Calculated properties

Q: What does r2SCAN give for NbCrCN [#156] (+1% biaxial strain in the (11-20) plane)?
A: The volume is 9.8 Å³/atom.

Task: estimate the r2SCAN result for HfZr5N6 [P-6m2] (+3.6% biaxial strain in the (10-10) plane).
Answer: volume 12.6 Å³/atom